Calculated properties

Compound & Method & Remark & Hole barrier from the lower sheet into the upper [eV] \\
\hline
2D heterostructure PtSTe/MoS2 & r²SCAN+rVV10 with HSE06 band edges & this method failed a lab check: barrier for holes & -1.134 \\